formula; symmetry; system; method; lattice thermal conductivity along the most conductive direction at 100 K (BTE, r2SCAN) [W/m·K]; κ_L (avg., isotopically pure, 100 K, r2SCAN-BTE) [W/m·K]; fractional four-phonon contribution to the inverse lifetime of heat-carrying phonons at 100 K from Boltzmann transport theory at the r2SCAN level [%]; Λ_50 at 100 K (phonon BTE, r2SCAN) [nm]; r2SCAN phonon thermal conductivity in the a direction at 100 K from Boltzmann transport theory [W/m·K]; BTE-calculated b-direction phonon thermal conductivity κ_ph at 100 K in r2SCAN [W/m·K]
CuAuS; Cmcm; temperature: 100; r2SCAN meta-GGA; 14.17; 10.40; 8.3; 82.6; 14.17; 5.75
Ag2AlBS4; I-4; temperature: 100; r²SCAN+rVV10; 4.57; 4.23; 15.3; 32.1; 4.57; 4.57
K3BAs2; C2/c; temperature: 100; r2SCAN meta-GGA; 2.56; 2.06; 8.2; 43.6; 2.28; 1.59
Ag2BeSnSe4; I-42m; temperature: 100, grain: 2; r²SCAN+rVV10; 3.52; 3.17; 12.0; 30.8; 3.52; 3.52